DFT results

When amorphous Si-Se-Ge (34 at.% Se and 31 at.% Ge, balance Si) is calculated with r2SCAN+rVV10 (remark: a learned potential made the glass; this method failed its lab check; its conductivities tend to be low), the Allen-Feldman thermal conductivity at 300 K is 0.243 W/(m K) and the thermal diffusivity at 300 K is 0.161 mm²/s.

When amorphous Hf31La24Sr24Al21 oxide is calculated with r2SCAN+rVV10 (remark: a learned potential made the glass; this method failed its lab check; its conductivities tend to be low), the Allen-Feldman thermal conductivity at 300 K is 0.683 W/(m K) and the thermal diffusivity at 300 K is 0.314 mm²/s.

When amorphous Si2Te3 is calculated with r2SCAN+rVV10 (remark: a learned potential made the glass; this method failed its lab check; its conductivities tend to be low), the Allen-Feldman thermal conductivity at 300 K is 0.128 W/(m K) and the thermal diffusivity at 300 K is 0.116 mm²/s.

When amorphous SiN0.562 (mass density 2.281 g cm⁻³) is calculated with r2SCAN+rVV10 (remark: a learned potential made the glass; this method failed its lab check; its conductivities tend to be low), the Allen-Feldman thermal conductivity at 300 K is 0.776 W/(m K) and the thermal diffusivity at 300 K is 0.470 mm²/s.

We ran r2SCAN+rVV10 on amorphous Si0.696C0.109N0.196:H (8 at.% H, mass density 2.535 g cm⁻³) (remark: a learned potential made the glass; this method failed its lab check; its conductivities tend to be low) and found that its Allen-Feldman thermal conductivity at 300 K is 0.813 W/(m K) and its thermal diffusivity at 300 K is 0.431 mm²/s.

We ran r2SCAN+rVV10 on amorphous Si:H (24 at.% H, mass density 2.329 g cm⁻³) (remark: a learned potential made the glass; this method failed its lab check; its conductivities tend to be low) and found that its Allen-Feldman thermal conductivity at 300 K is 0.624 W/(m K) and its thermal diffusivity at 300 K is 0.336 mm²/s.

When amorphous indium hafnium oxide (In0.72Hf0.28O1.64) is calculated with r2SCAN+rVV10 (remark: a learned potential made the glass; this method failed its lab check; its conductivities tend to be low), the Allen-Feldman thermal conductivity at 300 K is 0.824 W/(m K) and the thermal diffusivity at 300 K is 0.327 mm²/s.

When amorphous lanthanum niobium oxide (La0.59Nb0.41O1.91) is calculated with r2SCAN+rVV10 (remark: a learned potential made the glass; this method failed its lab check; its conductivities tend to be low), the Allen-Feldman thermal conductivity at 300 K is 0.692 W/(m K) and the thermal diffusivity at 300 K is 0.322 mm²/s.

When amorphous C:H (27 at.% H, mass density 2.692 g cm⁻³) is calculated with r2SCAN+rVV10 (remark: a learned potential made the glass; the glass is under strong stress; this method failed its lab check; its conductivities tend to be low), the Allen-Feldman thermal conductivity at 300 K is 1.88 W/(m K) and the thermal diffusivity at 300 K is 0.969 mm²/s.

When amorphous Zr19.8Si13.3La2.9O50.5N13.4 is calculated with r2SCAN+rVV10 (remark: a learned potential made the glass; this method failed its lab check; its conductivities tend to be low), the Allen-Feldman thermal conductivity at 300 K is 0.846 W/(m K) and the thermal diffusivity at 300 K is 0.374 mm²/s.

When amorphous Ti-Nb-Pb-O (cation ratio Ti:Nb:Pb = 80:12:8) is calculated with r2SCAN+rVV10 (remark: a learned potential made the glass; this method failed its lab check; its conductivities tend to be low), the Allen-Feldman thermal conductivity at 300 K is 1.02 W/(m K) and the thermal diffusivity at 300 K is 0.403 mm²/s.

When amorphous Si50B30K20 oxide is calculated with r2SCAN+rVV10 (remark: a learned potential made the glass; this method failed its lab check; its conductivities tend to be low), the Allen-Feldman thermal conductivity at 300 K is 0.631 W/(m K) and the thermal diffusivity at 300 K is 0.374 mm²/s.

We ran r2SCAN+rVV10 on amorphous Se-Si-Te (16 at.% Si and 11 at.% Te, balance Se) (remark: a learned potential made the glass; this method failed its lab check; its conductivities tend to be low) and found that its Allen-Feldman thermal conductivity at 300 K is 0.130 W/(m K) and its thermal diffusivity at 300 K is 0.105 mm²/s.

When amorphous Hf20.1Y8.4Al7.1La6.3O29.1N29.1 is calculated with r2SCAN+rVV10 (remark: a learned potential made the glass; this method failed its lab check; its conductivities tend to be low), the Allen-Feldman thermal conductivity at 300 K is 0.723 W/(m K) and the thermal diffusivity at 300 K is 0.324 mm²/s.

We ran r2SCAN+rVV10 on amorphous (Al0.53Y0.47)2O3 (remark: a learned potential made the glass; this method failed its lab check; its conductivities tend to be low) and found that its Allen-Feldman thermal conductivity at 300 K is 0.966 W/(m K) and its thermal diffusivity at 300 K is 0.412 mm²/s.

When amorphous Zr57Ba33Ti10 oxide is calculated with r2SCAN+rVV10 (remark: a learned potential made the glass; this method failed its lab check; its conductivities tend to be low), the Allen-Feldman thermal conductivity at 300 K is 0.670 W/(m K) and the thermal diffusivity at 300 K is 0.320 mm²/s.

When amorphous tantalum lead oxide (Ta0.58Pb0.42O1.87) is calculated with r2SCAN+rVV10 (remark: a learned potential made the glass; this method failed its lab check; its conductivities tend to be low), the Allen-Feldman thermal conductivity at 300 K is 0.491 W/(m K) and the thermal diffusivity at 300 K is 0.239 mm²/s.

We ran r2SCAN+rVV10 on amorphous Si77H12N11 at 2.251 g/cm³ (remark: a learned potential made the glass; this method failed its lab check; its conductivities tend to be low) and found that its Allen-Feldman thermal conductivity at 300 K is 0.672 W/(m K) and its thermal diffusivity at 300 K is 0.389 mm²/s.

When amorphous IZO (In:Zn = 94:6) is calculated with r2SCAN+rVV10 (remark: a learned potential made the glass; this method failed its lab check; its conductivities tend to be low), the Allen-Feldman thermal conductivity at 300 K is 0.805 W/(m K) and the thermal diffusivity at 300 K is 0.325 mm²/s.

When amorphous Si39O26.8N34.1 is calculated with r2SCAN+rVV10 (remark: a learned potential made the glass; this method failed its lab check; its conductivities tend to be low), the Allen-Feldman thermal conductivity at 300 K is 1.23 W/(m K) and the thermal diffusivity at 300 K is 0.613 mm²/s.

When amorphous Te-Se-Sb (38 at.% Se and 23 at.% Sb, balance Te) is calculated with r2SCAN+rVV10 (remark: a learned potential made the glass; this method failed its lab check; its conductivities tend to be low), the Allen-Feldman thermal conductivity at 300 K is 0.150 W/(m K) and the thermal diffusivity at 300 K is 0.123 mm²/s.

We ran r2SCAN+rVV10 on amorphous tin indium zirconium germanium oxide (Sn0.45In0.35Zr0.14Ge0.06O1.825) (remark: a learned potential made the glass; this method failed its lab check; its conductivities tend to be low) and found that its Allen-Feldman thermal conductivity at 300 K is 0.828 W/(m K) and its thermal diffusivity at 300 K is 0.335 mm²/s.

When amorphous Si27.3La14.7O20.3N37.7 is calculated with r2SCAN+rVV10 (remark: a learned potential made the glass; this method failed its lab check; its conductivities tend to be low), the Allen-Feldman thermal conductivity at 300 K is 0.720 W/(m K) and the thermal diffusivity at 300 K is 0.367 mm²/s.

When amorphous hafnium lutetium oxide (Hf0.5Lu0.5O1.75) is calculated with r2SCAN+rVV10 (remark: a learned potential made the glass; this method failed its lab check; its conductivities tend to be low), the Allen-Feldman thermal conductivity at 300 K is 0.748 W/(m K) and the thermal diffusivity at 300 K is 0.310 mm²/s.